Relaxed structures from a DFT study of these cases:
- Mg on Ga's site with added H near the interface of pseudomorphic Al0.25Ga0.75N on GaN(0001)
- Mg on Ga's site near the interface of pseudomorphic Al0.25Ga0.75N on GaN(0001)

They can include metastable forms and reference structures, such as a clean host or a free molecule. Learned potentials proposed many of the starting structures, and made any amorphous part.

A periodic cell (Al20Ga139HMgN160), relaxed in r2SCAN:
321
Lattice="12.7344 0 0 0 11.0283 0 0 0 25.7721" pbc="T T T"
N 3.181 1.838 0.669
N 6.363 1.841 0.712
N 9.546 1.84 0.663
N 12.732 1.842 0.711
N 1.588 4.597 0.71
N 4.775 4.597 0.713
N 7.954 4.595 0.711
N 11.141 4.595 0.708
N 3.181 7.358 0.716
N 6.363 7.354 0.67
N 9.547 7.355 0.709
N 12.733 7.354 0.668
N 1.591 10.11 0.715
N 4.768 10.108 0.716
N 7.955 10.109 0.712
N 11.138 10.109 0.711
Ga 1.593 0.923 1.339
Ga 4.768 0.922 1.339
Ga 7.961 0.924 1.335
Ga 11.133 0.924 1.33
Ga 3.18 3.672 1.335
Ga 6.364 3.677 1.348
Ga 9.548 3.671 1.334
Ga 12.731 3.68 1.344
Ga 1.585 6.438 1.338
Ga 4.776 6.439 1.34
Ga 7.951 6.437 1.335
Ga 11.143 6.437 1.333
Ga 6.362 9.186 1.34
Ga 9.546 9.191 1.344
Ga 12.731 9.186 1.339
Ga 3.178 9.193 1.357
N 1.588 0.923 3.296
N 4.771 0.918 3.296
N 7.956 0.923 3.29
N 11.133 0.924 3.282
N 3.18 3.678 3.288
N 6.363 3.677 3.299
N 9.546 3.676 3.289
N 12.73 3.684 3.293
N 1.59 6.437 3.295
N 4.771 6.439 3.299
N 7.952 6.435 3.291
N 11.138 6.436 3.286
N 3.173 9.195 3.315
N 6.357 9.191 3.298
N 9.541 9.19 3.293
N 12.728 9.191 3.296
Ga 3.183 1.843 3.928
Ga 6.364 1.838 3.929
Ga 9.546 1.841 3.931
Ga 12.723 1.845 3.92
Ga 1.589 4.596 3.929
Ga 4.771 4.596 3.928
Ga 7.957 4.597 3.928
Ga 11.136 4.599 3.926
Ga 12.729 7.35 3.927
Ga 3.179 7.355 3.94
Ga 6.365 7.353 3.933
Ga 9.547 7.353 3.927
Ga 1.578 10.117 3.942
Ga 4.768 10.111 3.941
Ga 7.953 10.113 3.926
Ga 11.131 10.115 3.92
N 3.191 1.849 5.874
N 6.364 1.836 5.885
N 9.543 1.84 5.884
N 12.714 1.853 5.866
N 1.592 4.597 5.885
N 4.776 4.598 5.882
N 7.957 4.596 5.883
N 11.132 4.599 5.878
N 12.729 7.341 5.873
N 3.181 7.365 5.911
N 6.368 7.353 5.887
N 9.547 7.354 5.882
N 1.565 10.125 5.915
N 4.757 10.105 5.912
N 7.947 10.113 5.879
N 11.12 10.119 5.866
Ga 4.77 0.927 6.525
Ga 7.956 0.919 6.523
Ga 11.137 0.922 6.518
Ga 1.581 0.968 6.516
Ga 3.185 3.682 6.527
Ga 6.367 3.676 6.52
Ga 9.548 3.676 6.522
Ga 12.724 3.686 6.518
Ga 1.582 6.432 6.524
Ga 4.783 6.43 6.52
Ga 7.961 6.431 6.523
Ga 11.136 6.432 6.525
Ga 3.148 9.207 6.509
Ga 6.369 9.188 6.52
Ga 9.539 9.193 6.517
Ga 12.688 9.175 6.517
N 1.584 1.075 8.425
N 12.606 9.123 8.425
N 4.781 0.923 8.481
N 7.961 0.914 8.478
N 11.144 0.917 8.475
N 3.202 3.699 8.479
N 6.382 3.666 8.477
N 9.548 3.668 8.476
N 12.715 3.714 8.473
N 1.594 6.43 8.479
N 4.819 6.399 8.472
N 7.966 6.424 8.477
N 11.127 6.419 8.476
N 3.319 9.109 8.523
N 6.405 9.177 8.473
N 9.521 9.182 8.471
Ga 6.379 1.839 9.12
Ga 9.554 1.834 9.114
Ga 3.178 1.855 9.112
Ga 12.724 1.887 9.105
Ga 1.59 4.588 9.114
Ga 4.799 4.574 9.123
Ga 7.967 4.59 9.118
Ga 11.126 4.602 9.121
Ga 3.226 7.226 9.128
Ga 6.388 7.344 9.121
Ga 9.553 7.349 9.114
Ga 12.718 7.349 9.11
Ga 4.89 10.137 9.132
Ga 7.971 10.111 9.123
Ga 11.104 10.092 9.105
Mg 1.315 10.276 9.079
H 2.835 9.36 9.386
N 0.007 1.833 11.068
N 3.193 1.838 11.068
N 6.375 1.831 11.075
N 9.556 1.834 11.068
N 1.599 4.591 11.071
N 4.784 4.591 11.077
N 7.967 4.592 11.074
N 11.142 4.592 11.077
N 0.005 7.344 11.067
N 3.196 7.338 11.074
N 6.376 7.349 11.072
N 9.556 7.347 11.072
N 1.612 10.098 11.092
N 4.792 10.106 11.077
N 7.964 10.107 11.078
N 11.152 10.105 11.068
Ga 1.605 0.903 11.709
Ga 4.778 0.92 11.716
Ga 7.968 0.917 11.716
Ga 11.15 0.915 11.707
Ga 0.004 3.671 11.702
Ga 3.189 3.67 11.713
Ga 6.376 3.671 11.707
Ga 9.556 3.669 11.715
Ga 1.592 6.429 11.712
Ga 4.79 6.426 11.723
Ga 7.967 6.429 11.715
Ga 11.15 6.431 11.713
Ga 0.022 9.186 11.709
Ga 3.186 9.188 11.727
Ga 6.38 9.182 11.724
Ga 9.562 9.187 11.705
N 0.005 3.674 13.649
N 1.629 0.937 13.676
N 4.75 0.933 13.675
N 7.996 0.933 13.675
N 11.117 0.933 13.67
N 3.189 3.638 13.674
N 9.555 3.636 13.674
N 6.373 3.672 13.653
N 1.567 6.448 13.673
N 4.815 6.446 13.678
N 7.934 6.447 13.675
N 11.178 6.448 13.674
N 0.003 9.149 13.676
N 3.197 9.182 13.665
N 6.375 9.15 13.679
N 9.556 9.187 13.651
Ga 0.006 1.835 14.288
Al 3.188 1.835 14.278
Ga 6.373 1.834 14.292
Al 9.558 1.834 14.277
Ga 1.596 4.591 14.29
Ga 4.781 4.589 14.293
Ga 7.965 4.591 14.292
Ga 11.148 4.592 14.289
Al 0.005 7.349 14.277
Ga 3.19 7.345 14.297
Al 6.375 7.348 14.282
Ga 9.557 7.349 14.291
Ga 1.596 10.107 14.285
Ga 4.784 10.107 14.297
Ga 7.968 10.106 14.293
Ga 11.15 10.106 14.288
N 3.189 1.836 16.172
N 9.555 1.835 16.171
N 0.004 1.871 16.245
N 6.372 1.871 16.248
N 1.565 4.574 16.246
N 4.811 4.574 16.248
N 7.932 4.574 16.248
N 11.177 4.575 16.246
N 0.005 7.348 16.172
N 6.372 7.349 16.174
N 9.555 7.385 16.247
N 1.628 10.089 16.245
N 7.995 10.089 16.248
N 11.116 10.089 16.246
N 3.188 7.383 16.25
N 4.75 10.089 16.251
Ga 1.602 0.919 16.848
Ga 11.141 0.92 16.85
Al 0.004 3.673 16.846
Al 6.371 3.673 16.848
Ga 0.005 9.181 16.848
Al 3.187 9.188 16.846
Al 9.556 9.188 16.847
Ga 4.773 0.921 16.853
Ga 7.97 0.92 16.851
Ga 3.187 3.666 16.851
Ga 9.555 3.666 16.85
Ga 1.589 6.433 16.852
Ga 4.786 6.433 16.853
Ga 7.958 6.434 16.852
Ga 11.153 6.434 16.85
Ga 6.372 9.181 16.853
N 0.002 3.674 18.737
N 6.369 3.674 18.739
N 3.186 9.188 18.738
N 9.553 9.188 18.738
N 1.627 0.937 18.806
N 4.745 0.937 18.809
N 7.995 0.937 18.808
N 11.112 0.936 18.807
N 3.186 3.636 18.808
N 9.553 3.636 18.807
N 1.561 6.45 18.808
N 4.811 6.45 18.809
N 7.928 6.45 18.808
N 11.178 6.451 18.807
N 0.003 9.15 18.806
N 6.37 9.15 18.809
Ga 0.003 1.843 19.411
Al 3.185 1.836 19.411
Ga 6.37 1.843 19.413
Al 9.553 1.836 19.41
Ga 1.588 4.59 19.412
Ga 4.783 4.59 19.413
Ga 7.956 4.59 19.412
Ga 11.151 4.59 19.411
Al 0.002 7.351 19.41
Ga 3.186 7.357 19.412
Al 6.37 7.351 19.412
Ga 9.553 7.357 19.412
Ga 1.6 10.104 19.411
Ga 4.772 10.104 19.412
Ga 7.967 10.104 19.412
Ga 11.14 10.104 19.411
N 3.184 1.837 21.3
N 9.552 1.837 21.299
N 0.001 7.352 21.299
N 6.368 7.352 21.301
N 0.001 1.875 21.369
N 6.367 1.875 21.37
N 1.56 4.575 21.37
N 4.809 4.576 21.37
N 7.926 4.575 21.369
N 11.176 4.576 21.369
N 3.184 7.39 21.37
N 9.551 7.39 21.37
N 1.625 10.09 21.369
N 4.743 10.089 21.37
N 7.992 10.089 21.37
N 11.11 10.089 21.369
Ga 1.599 0.922 21.973
Ga 4.769 0.922 21.974
Ga 7.966 0.922 21.973
Ga 11.137 0.922 21.972
Al 0 3.676 21.973
Ga 3.184 3.668 21.974
Al 6.367 3.676 21.974
Ga 9.551 3.668 21.972
Ga 1.586 6.437 21.973
Ga 4.782 6.437 21.974
Ga 7.953 6.436 21.973
Ga 11.15 6.437 21.972
Ga 0.001 9.182 21.973
Al 3.184 9.19 21.975
Ga 6.367 9.182 21.974
Al 9.551 9.19 21.974
N 1.626 0.939 23.93
N 4.739 0.939 23.931
N 7.992 0.939 23.929
N 11.107 0.94 23.928
N 3.183 3.636 23.931
N 9.549 3.636 23.927
N -0.001 3.676 23.865
N 6.365 3.676 23.867
N 1.556 6.455 23.93
N 4.808 6.454 23.931
N 7.922 6.454 23.929
N 11.177 6.454 23.929
N -0.001 9.15 23.93
N 3.182 9.191 23.867
N 6.364 9.15 23.931
N 9.549 9.191 23.866
Ga -0.001 1.843 24.531
Al 3.182 1.838 24.542
Ga 6.365 1.843 24.532
Al 9.549 1.839 24.538
Ga 1.587 4.594 24.531
Ga 4.778 4.594 24.532
Ga 7.954 4.593 24.531
Ga 11.145 4.593 24.529
Al -0.001 7.353 24.541
Ga 3.182 7.358 24.534
Al 6.365 7.353 24.542
Ga 9.549 7.357 24.529
Ga 1.594 10.107 24.534
Ga 4.769 10.107 24.534
Ga 7.96 10.107 24.531
Ga 11.137 10.107 24.53

A periodic cell (Al20Ga139HMgN160), relaxed in r2SCAN:
321
Lattice="12.7344 0 0 0 11.0283 0 0 0 25.7721" pbc="T T T"
N 0 1.84 0.713
N 3.182 1.838 0.667
N 6.366 1.84 0.711
N 9.55 1.838 0.666
N 1.589 4.595 0.712
N 4.776 4.594 0.712
N 7.956 4.594 0.711
N 11.143 4.594 0.712
N -0.001 7.354 0.667
N 3.182 7.355 0.713
N 6.366 7.352 0.666
N 9.55 7.354 0.711
N 1.592 10.109 0.713
N 4.772 10.108 0.713
N 7.96 10.108 0.711
N 11.141 10.108 0.713
Ga 1.596 0.92 1.344
Ga 4.769 0.922 1.339
Ga 7.963 0.922 1.338
Ga 11.137 0.922 1.339
Ga 3.182 3.67 1.339
Ga 6.366 3.676 1.349
Ga 9.55 3.67 1.338
Ga 1.585 6.437 1.34
Ga 4.779 6.437 1.339
Ga 7.953 6.436 1.338
Ga 11.147 6.437 1.339
Ga 0.001 9.185 1.343
Ga 6.365 9.185 1.338
Ga -0.001 3.676 1.351
Ga 3.181 9.191 1.355
Ga 9.55 9.191 1.35
N 1.592 0.918 3.297
N 4.772 0.92 3.292
N 7.96 0.921 3.29
N 11.14 0.92 3.292
N -0.001 3.676 3.299
N 3.182 3.674 3.292
N 6.367 3.676 3.298
N 9.549 3.674 3.291
N 1.589 6.435 3.292
N 4.776 6.435 3.292
N 7.956 6.434 3.291
N 11.143 6.435 3.292
N 0.001 9.19 3.297
N 3.18 9.192 3.304
N 6.366 9.188 3.291
N 9.55 9.191 3.299
Ga 0 1.837 3.934
Ga 3.182 1.838 3.937
Ga 6.366 1.837 3.929
Ga 9.55 1.838 3.933
Ga 1.592 4.596 3.931
Ga 4.774 4.596 3.929
Ga 7.959 4.596 3.929
Ga 11.141 4.596 3.929
Ga -0.001 7.353 3.937
Ga 3.182 7.352 3.934
Ga 6.366 7.353 3.933
Ga 9.55 7.352 3.929
Ga 4.774 10.11 3.933
Ga 7.957 10.11 3.928
Ga 11.144 10.11 3.933
Ga 1.59 10.11 3.953
N 3.186 1.841 5.886
N 6.368 1.838 5.883
N 9.548 1.838 5.885
N 12.731 1.84 5.884
N 1.591 4.594 5.884
N 4.778 4.595 5.882
N 7.958 4.596 5.884
N 11.138 4.595 5.882
N 3.184 7.348 5.884
N 12.732 7.349 5.886
N 6.368 7.353 5.885
N 9.549 7.353 5.883
N 1.591 10.11 5.908
N 4.778 10.111 5.883
N 7.958 10.111 5.881
N 11.139 10.111 5.883
Ga 1.59 0.928 6.549
Ga 4.774 0.919 6.519
Ga 7.958 0.918 6.519
Ga 11.142 0.919 6.519
Ga 3.184 3.679 6.52
Ga 6.367 3.675 6.519
Ga 9.549 3.675 6.519
Ga 12.731 3.678 6.52
Ga 1.591 6.434 6.519
Ga 4.776 6.432 6.519
Ga 7.959 6.433 6.52
Ga 11.139 6.432 6.519
Ga 3.191 9.185 6.548
Ga 6.368 9.192 6.519
Ga 9.549 9.191 6.519
Ga 12.726 9.186 6.549
N 4.779 0.922 8.476
N 7.958 0.919 8.476
N 11.137 0.922 8.476
N 1.59 0.999 8.478
N 3.194 3.698 8.475
N 6.372 3.67 8.478
N 9.543 3.671 8.476
N 12.721 3.698 8.477
N 1.591 6.432 8.476
N 4.793 6.418 8.473
N 7.958 6.429 8.477
N 11.123 6.419 8.474
N 3.251 9.15 8.479
N 6.386 9.19 8.473
N 9.531 9.19 8.475
N 12.666 9.151 8.478
Ga 6.367 1.834 9.109
Ga 9.549 1.836 9.107
Ga 0.001 1.853 9.088
Ga 3.18 1.854 9.086
Ga 1.592 4.598 9.103
Ga 4.785 4.594 9.106
Ga 7.959 4.594 9.109
Ga 11.128 4.595 9.106
Ga 3.199 7.345 9.086
Ga 12.718 7.347 9.085
Ga 6.37 7.354 9.102
Ga 9.547 7.354 9.104
Mg 1.592 10.11 9.104
Ga 4.786 10.101 9.087
Ga 7.957 10.113 9.107
Ga 11.134 10.101 9.088
N 6.368 1.835 11.071
N 9.547 1.838 11.066
N 3.202 1.86 11.057
N 12.712 1.858 11.062
N 1.593 4.596 11.07
N 4.785 4.593 11.069
N 7.96 4.596 11.07
N 11.126 4.594 11.069
N 3.193 7.319 11.061
N 12.723 7.324 11.057
N 6.37 7.355 11.064
N 9.546 7.352 11.069
N 4.805 10.118 11.061
N 7.956 10.117 11.069
N 11.116 10.119 11.062
N 1.587 10.111 11.25
Ga 4.779 0.924 11.709
Ga 7.959 0.922 11.709
Ga 11.133 0.924 11.708
Ga 1.591 1.06 11.696
Ga 3.194 3.695 11.706
Ga 6.372 3.671 11.698
Ga 9.543 3.67 11.709
Ga 12.721 3.697 11.695
Ga 1.589 6.429 11.707
Ga 4.795 6.417 11.707
Ga 7.956 6.431 11.706
Ga 11.125 6.419 11.707
Ga 3.307 9.118 11.681
Ga 12.613 9.12 11.697
Ga 6.387 9.188 11.708
Ga 9.53 9.19 11.697
H 1.609 10.102 12.266
N 6.366 3.676 13.647
N 12.732 3.679 13.645
N 3.182 9.19 13.639
N 9.548 9.19 13.646
N 1.621 0.94 13.666
N 4.742 0.937 13.67
N 7.988 0.937 13.671
N 11.11 0.937 13.671
N 3.183 3.643 13.669
N 9.548 3.64 13.671
N 1.559 6.453 13.669
N 4.806 6.451 13.67
N 7.926 6.451 13.669
N 11.17 6.451 13.67
N 6.366 9.155 13.67
N 12.73 9.154 13.667
Al 3.186 1.842 14.277
Ga 6.367 1.839 14.288
Al 9.548 1.839 14.275
Ga 12.728 1.843 14.29
Ga 1.59 4.596 14.287
Ga 4.777 4.595 14.289
Ga 7.957 4.595 14.287
Ga 11.138 4.595 14.289
Ga 3.183 7.348 14.29
Al 12.731 7.348 14.277
Al 6.367 7.352 14.275
Ga 9.547 7.352 14.288
Ga 1.59 10.11 14.346
Ga 4.778 10.112 14.29
Ga 7.957 10.111 14.29
Ga 11.135 10.112 14.291
N 3.182 1.838 16.17
N 9.55 1.838 16.169
N 6.365 1.874 16.244
N 12.733 1.874 16.245
N 1.559 4.578 16.243
N 4.805 4.578 16.244
N 7.926 4.578 16.244
N 11.172 4.578 16.244
N -0.001 7.353 16.17
N 3.182 7.389 16.244
N 6.366 7.353 16.168
N 9.549 7.389 16.244
N 4.742 10.091 16.245
N 7.988 10.092 16.244
N 11.11 10.092 16.245
N 1.621 10.092 16.267
Al 6.366 3.676 16.846
Ga 9.548 3.669 16.85
Al 12.732 3.678 16.846
Ga 7.951 6.437 16.85
Al 9.548 9.19 16.847
Ga 1.597 0.933 16.861
Ga 4.769 0.923 16.852
Ga 7.963 0.923 16.851
Ga 11.133 0.924 16.852
Ga 3.183 3.671 16.851
Ga 1.584 6.436 16.852
Ga 4.782 6.437 16.85
Ga 11.146 6.436 16.851
Al 3.189 9.187 16.856
Ga 6.367 9.183 16.851
Ga 12.724 9.178 16.861
N 6.365 3.676 18.735
N 12.733 3.676 18.736
N 3.183 9.19 18.741
N 9.549 9.191 18.736
N 1.623 0.94 18.81
N 4.741 0.938 18.806
N 7.991 0.939 18.805
N 11.108 0.938 18.806
N 3.182 3.638 18.805
N 9.549 3.638 18.805
N 1.557 6.452 18.806
N 4.807 6.453 18.805
N 7.924 6.453 18.805
N 11.174 6.453 18.805
N 6.365 9.152 18.805
N 12.732 9.152 18.81
Al 3.184 1.839 19.414
Ga 6.366 1.845 19.413
Al 9.549 1.839 19.411
Ga 12.732 1.846 19.416
Ga 1.585 4.592 19.413
Ga 4.78 4.592 19.413
Ga 7.952 4.592 19.412
Ga 11.146 4.592 19.413
Ga 3.183 7.357 19.415
Al 6.366 7.353 19.411
Ga 9.549 7.359 19.413
Al 12.733 7.351 19.414
Ga 1.596 10.106 19.416
Ga 4.77 10.107 19.415
Ga 7.963 10.107 19.413
Ga 11.134 10.107 19.416
N 3.183 1.839 21.299
N 9.55 1.838 21.298
N -0.001 7.352 21.299
N 6.366 7.353 21.298
N 6.366 1.876 21.368
N 12.733 1.877 21.369
N 1.558 4.576 21.368
N 4.807 4.577 21.368
N 7.925 4.576 21.367
N 11.174 4.577 21.368
N 3.182 7.39 21.369
N 9.55 7.391 21.368
N 1.623 10.091 21.369
N 4.741 10.091 21.369
N 7.991 10.091 21.368
N 11.108 10.091 21.369
Ga 1.597 0.923 21.976
Ga 4.768 0.923 21.976
Ga 7.964 0.923 21.975
Ga 11.134 0.923 21.976
Ga 3.182 3.669 21.976
Al 6.366 3.676 21.975
Ga 9.549 3.669 21.975
Al 12.733 3.677 21.976
Ga 1.584 6.437 21.977
Ga 4.781 6.437 21.976
Ga 7.951 6.437 21.974
Ga 11.148 6.437 21.976
Al 3.182 9.19 21.977
Ga 6.366 9.183 21.976
Al 9.549 9.19 21.976
Ga 12.733 9.183 21.976
N 1.625 0.939 23.929
N 4.739 0.939 23.929
N 7.993 0.94 23.928
N 11.107 0.939 23.929
N 3.182 3.636 23.929
N 9.55 3.636 23.928
N 6.366 3.676 23.865
N 12.733 3.676 23.866
N 1.556 6.454 23.93
N 4.809 6.454 23.929
N 7.923 6.454 23.928
N 11.176 6.454 23.929
N -0.001 9.15 23.929
N 3.182 9.191 23.866
N 6.366 9.15 23.929
N 9.55 9.191 23.866
Ga -0.001 1.843 24.535
Al 3.182 1.838 24.544
Ga 6.366 1.843 24.534
Al 9.55 1.838 24.542
Ga 1.587 4.593 24.535
Ga 4.778 4.593 24.534
Ga 7.954 4.593 24.533
Ga 11.145 4.593 24.534
Al -0.001 7.353 24.544
Ga 3.182 7.357 24.535
Al 6.366 7.352 24.542
Ga 9.55 7.357 24.534
Ga 1.595 10.107 24.536
Ga 4.77 10.107 24.535
Ga 7.962 10.107 24.534
Ga 11.138 10.107 24.535

A periodic cell (Al20Ga139HMgN160), relaxed in HSE06:
321
Lattice="12.7344 0 0 0 11.0283 0 0 0 25.7721" pbc="T T T"
N -0.001 1.836 0.712
N 3.182 1.834 0.667
N 6.367 1.837 0.708
N 9.548 1.835 0.664
N 1.589 4.59 0.708
N 4.777 4.59 0.709
N 7.956 4.59 0.71
N 11.142 4.59 0.709
N 3.183 7.348 0.708
N 6.367 7.348 0.664
N 9.549 7.35 0.709
N 12.733 7.346 0.664
N 1.593 10.103 0.711
N 4.774 10.103 0.707
N 7.96 10.105 0.708
N 11.139 10.103 0.707
Ga 1.595 0.916 1.333
Ga 4.772 0.917 1.327
Ga 7.963 0.917 1.332
Ga 11.134 0.917 1.327
Ga 3.183 3.669 1.329
Ga 6.367 3.672 1.345
Ga 9.549 3.666 1.333
Ga 12.733 3.674 1.343
Ga 1.586 6.431 1.331
Ga 4.78 6.431 1.331
Ga 7.953 6.432 1.333
Ga 11.145 6.431 1.331
Ga 3.185 9.184 1.341
Ga 6.367 9.18 1.331
Ga 9.548 9.185 1.344
Ga 12.731 9.178 1.328
N 1.592 0.91 3.297
N 4.777 0.914 3.283
N 7.96 0.915 3.289
N 11.134 0.914 3.283
N 3.183 3.673 3.288
N 6.367 3.671 3.298
N 9.548 3.668 3.29
N 12.732 3.675 3.296
N 1.589 6.426 3.287
N 4.779 6.428 3.288
N 7.956 6.429 3.291
N 11.14 6.428 3.288
N 3.187 9.18 3.292
N 6.368 9.182 3.286
N 9.548 9.184 3.294
N 12.729 9.178 3.284
Ga 3.193 1.837 3.911
Ga 6.368 1.832 3.927
Ga 9.547 1.833 3.93
Ga 12.722 1.835 3.907
Ga 1.591 4.59 3.929
Ga 4.777 4.592 3.926
Ga 7.959 4.591 3.929
Ga 11.137 4.592 3.926
Ga 3.184 7.341 3.925
Ga 6.367 7.348 3.931
Ga 9.549 7.347 3.928
Ga 12.732 7.342 3.928
Ga 1.59 10.085 3.912
Ga 4.779 10.104 3.922
Ga 7.957 10.104 3.926
Ga 11.139 10.104 3.922
N 3.19 1.832 5.871
N 6.367 1.834 5.885
N 9.549 1.834 5.886
N 12.725 1.831 5.869
N 1.591 4.583 5.891
N 4.778 4.589 5.884
N 7.958 4.591 5.886
N 11.137 4.589 5.884
N 3.184 7.334 5.875
N 6.367 7.348 5.886
N 9.549 7.347 5.884
N 12.732 7.335 5.876
N 1.59 10.069 5.877
N 4.782 10.107 5.872
N 7.958 10.106 5.881
N 11.134 10.107 5.872
Ga 1.59 0.876 6.377
Ga 4.78 0.908 6.517
Ga 7.957 0.912 6.519
Ga 11.136 0.908 6.517
Ga 3.193 3.675 6.516
Ga 6.369 3.671 6.524
Ga 9.546 3.671 6.525
Ga 12.723 3.674 6.516
Ga 1.591 6.429 6.524
Ga 4.776 6.429 6.525
Ga 7.958 6.43 6.523
Ga 11.139 6.429 6.525
Ga 3.206 9.167 6.531
Ga 6.369 9.187 6.523
Ga 9.547 9.186 6.523
Ga 12.709 9.168 6.531
H 1.589 2.145 8.065
N 1.59 1.173 8.387
N 3.247 9.175 8.449
N 12.669 9.175 8.447
N 4.8 0.908 8.478
N 7.957 0.913 8.476
N 11.116 0.908 8.478
N 3.19 3.676 8.485
N 6.367 3.671 8.484
N 9.548 3.672 8.482
N 12.725 3.676 8.488
N 1.591 6.436 8.479
N 4.78 6.428 8.478
N 7.958 6.427 8.478
N 11.135 6.428 8.478
N 6.384 9.187 8.477
N 9.531 9.186 8.479
Ga 6.385 1.835 9.122
Ga 9.53 1.836 9.12
Ga 1.592 4.614 9.13
Ga 4.784 4.61 9.12
Ga 7.959 4.596 9.119
Ga 11.129 4.61 9.12
Ga 3.188 7.375 9.108
Ga 6.369 7.352 9.112
Ga 9.547 7.351 9.115
Ga 12.727 7.376 9.106
Mg 1.589 10.143 9.085
Ga 4.785 10.084 9.116
Ga 7.957 10.105 9.122
Ga 11.133 10.084 9.116
Ga 3.309 1.866 9.187
Ga 12.606 1.865 9.19
N 3.194 1.844 11.1
N 6.368 1.838 11.079
N 9.548 1.841 11.073
N 12.722 1.841 11.106
N 1.593 4.6 11.082
N 4.773 4.601 11.077
N 7.96 4.598 11.076
N 11.138 4.601 11.077
N 3.183 7.359 11.073
N 6.367 7.354 11.069
N 9.548 7.351 11.074
N 12.733 7.361 11.068
N 1.587 10.14 11.126
N 4.782 10.113 11.078
N 7.955 10.113 11.08
N 11.138 10.113 11.078
Ga 1.592 0.914 11.74
Ga 4.786 0.911 11.735
Ga 7.96 0.92 11.72
Ga 11.125 0.91 11.735
Ga 3.185 3.689 11.73
Ga 6.366 3.68 11.706
Ga 9.549 3.677 11.718
Ga 12.731 3.691 11.719
Ga 1.589 6.45 11.711
Ga 4.772 6.445 11.713
Ga 7.956 6.437 11.714
Ga 11.147 6.445 11.713
Ga 0.014 9.207 11.71
Ga 3.166 9.209 11.699
Ga 6.365 9.188 11.716
Ga 9.55 9.191 11.705
N 4.746 0.939 13.688
N 7.988 0.939 13.68
N 11.109 0.938 13.688
N 1.621 0.953 13.697
N 3.184 3.648 13.684
N 9.549 3.643 13.678
N 6.366 3.678 13.654
N 12.732 3.683 13.66
N 1.56 6.455 13.675
N 4.805 6.454 13.675
N 7.928 6.452 13.675
N 11.171 6.454 13.675
N 3.187 9.193 13.659
N 6.367 9.158 13.678
N 9.548 9.192 13.654
N 12.728 9.158 13.683
Al 3.184 1.845 14.289
Ga 6.368 1.843 14.299
Al 9.548 1.841 14.285
Ga 12.731 1.846 14.302
Ga 1.589 4.603 14.297
Ga 4.778 4.601 14.296
Ga 7.956 4.597 14.293
Ga 11.14 4.601 14.296
Ga 3.183 7.36 14.291
Al 6.366 7.355 14.278
Ga 9.549 7.356 14.292
Al 12.733 7.358 14.278
Ga 1.592 10.111 14.286
Ga 4.773 10.106 14.298
Ga 7.959 10.109 14.294
Ga 11.14 10.106 14.297
N 3.185 1.842 16.182
N 9.549 1.841 16.178
N 7.928 4.58 16.249
N -0.001 7.353 16.175
N 6.367 7.354 16.174
N 9.549 7.389 16.249
N 1.621 10.095 16.249
N 6.367 1.876 16.253
N 12.731 1.877 16.256
N 1.56 4.58 16.252
N 4.806 4.58 16.251
N 11.171 4.58 16.251
N 3.183 7.388 16.25
N 4.745 10.094 16.254
N 7.988 10.094 16.251
N 11.11 10.094 16.254
Al 6.366 3.679 16.85
Al 3.181 9.192 16.847
Al 9.549 9.191 16.849
Ga 1.598 0.924 16.852
Ga 4.768 0.924 16.855
Ga 7.965 0.924 16.854
Ga 11.133 0.924 16.855
Ga 3.183 3.671 16.855
Ga 9.549 3.67 16.854
Al 12.732 3.679 16.851
Ga 1.584 6.44 16.853
Ga 4.781 6.44 16.852
Ga 7.951 6.439 16.852
Ga 11.149 6.44 16.852
Ga 0 9.184 16.85
Ga 6.366 9.183 16.853
N 6.366 3.677 18.741
N 12.733 3.677 18.742
N 3.182 9.191 18.74
N 9.549 9.19 18.741
N 1.623 0.939 18.81
N 4.742 0.938 18.811
N 7.99 0.938 18.811
N 11.108 0.938 18.811
N 3.183 3.64 18.811
N 9.549 3.639 18.81
N 1.558 6.452 18.81
N 4.807 6.453 18.809
N 7.925 6.452 18.809
N 11.174 6.453 18.809
N -0.001 9.153 18.809
N 6.366 9.153 18.81
Ga -0.001 1.846 19.412
Al 3.182 1.838 19.411
Ga 6.366 1.846 19.413
Al 9.55 1.838 19.412
Ga 1.584 4.592 19.413
Ga 4.781 4.592 19.413
Ga 7.951 4.592 19.412
Ga 11.148 4.592 19.413
Al -0.001 7.353 19.41
Ga 3.183 7.361 19.411
Al 6.366 7.352 19.411
Ga 9.549 7.36 19.412
Ga 1.597 10.106 19.411
Ga 4.767 10.105 19.412
Ga 7.965 10.105 19.412
Ga 11.135 10.105 19.412
N 3.183 1.837 21.301
N 9.55 1.837 21.301
N -0.001 7.351 21.3
N 6.366 7.351 21.3
N -0.001 1.874 21.37
N 6.366 1.874 21.37
N 1.558 4.575 21.371
N 4.807 4.575 21.37
N 7.926 4.575 21.37
N 11.174 4.575 21.37
N 3.183 7.388 21.369
N 9.55 7.388 21.369
N 1.623 10.09 21.37
N 4.742 10.089 21.37
N 7.99 10.089 21.37
N 11.109 10.089 21.37
Ga 1.598 0.922 21.971
Ga 4.767 0.922 21.971
Ga 7.965 0.922 21.971
Ga 11.134 0.922 21.971
Ga 3.183 3.666 21.972
Al 6.366 3.675 21.973
Ga 9.549 3.667 21.971
Al 12.733 3.675 21.973
Ga 1.583 6.436 21.971
Ga 4.782 6.436 21.971
Ga 7.95 6.436 21.971
Ga 11.149 6.436 21.971
Ga -0.001 9.18 21.971
Al 3.182 9.189 21.972
Ga 6.366 9.18 21.971
Al 9.55 9.189 21.972
N 1.625 0.936 23.929
N 4.74 0.936 23.929
N 7.992 0.936 23.927
N 11.107 0.936 23.929
N 3.183 3.634 23.929
N 9.549 3.634 23.928
N 6.366 3.674 23.866
N 12.733 3.673 23.866
N 1.556 6.45 23.927
N 7.924 6.45 23.928
N 4.809 6.45 23.928
N 11.175 6.45 23.928
N -0.001 9.148 23.928
N 6.366 9.148 23.927
N 3.182 9.187 23.866
N 9.549 9.187 23.865
Ga -0.001 1.84 24.529
Al 3.182 1.835 24.539
Ga 6.367 1.841 24.527
Al 9.549 1.836 24.537
Ga 1.586 4.59 24.527
Ga 4.779 4.59 24.528
Ga 7.954 4.59 24.529
Ga 11.145 4.59 24.528
Al -0.001 7.349 24.537
Al 6.367 7.349 24.538
Ga 3.183 7.354 24.527
Ga 9.549 7.354 24.528
Ga 1.595 10.104 24.528
Ga 4.771 10.103 24.527
Ga 7.962 10.104 24.528
Ga 11.136 10.103 24.527
